Computed values

Crystal, System, Method, Remark, Average energy above EV of the second-lowest majority-spin W d-derived level in the CB [eV], Bottom of the second-lowest majority-spin W d level in the conduction band above the valence band edge [eV], E_top of the second-lowest majority-spin W d conduction-band level − E_VBM [eV], Filling fraction of the second-lowest W d level in the conduction band for the majority spin [%], W character of the second-lowest majority-spin W d resonance in the conduction band [%]
Zn2SnO4 (P4122) doped to 1.5×10²¹ cm⁻³ with W on the Sn sublattice (12.5% of sites), "neutral dopants arranged periodically, fixed undoped r2SCAN cell, without spin-orbit interaction", DFT (r2SCAN), "not checked against measurements; dopant states pin the Fermi level, so the carrier count is an estimate", 3.44, 3.38, 3.49, 0.0, 67